First-principles data

- Sr₃Al₂As₄ (space group C2/c), +0.75% biaxial strain in the (100) plane: r²SCAN distance from As to its farthest first-shell neighbor 2.538 angstrom, perpendicular strain ε⊥ along the (100) normal -0.484 %
- arsenic triselenide (space group C2/m), -3% uniaxial strain along [100]: r2SCAN+D3(BJ) distance from As to its farthest first-shell neighbor 2.816 angstrom, average transverse strain 0.302 %
- Ga₂TaAsO₈ (space group Cmmm), -3.6% biaxial strain in the (010) plane: r²SCAN distance from As to its farthest first-shell neighbor 1.842 angstrom, perpendicular strain ε⊥ along the (010) normal 2.462 %
- GaAl₃Sb₃As (space group Pmm2), +0.75% biaxial strain in the (100) plane: HSE06 distance from As to its farthest first-shell neighbor 2.543 angstrom, perpendicular strain ε⊥ along the (100) normal -0.420 %
- La₄PAsSb₂ (space group P2/m), -1% uniaxial strain along [001]: r²SCAN distance from As to its farthest first-shell neighbor 3.113 angstrom, average transverse strain 0.294 %
- TaMoAs₂ (space group Imm2), -2% biaxial strain in the (100) plane: r²SCAN distance from As to its farthest first-shell neighbor 2.580 angstrom, perpendicular strain ε⊥ along the (100) normal 1.766 %
- ordered Ga₀.₄Al₀.₆As (space group Cm), at 1 GPa: PBEsol distance from As to its farthest first-shell neighbor 2.448 angstrom, volume change -1.349 %
- ordered AlP₀.₂₅As₀.₇₅ (space group Pmm2): r²SCAN distance from As to its farthest first-shell neighbor 2.463 angstrom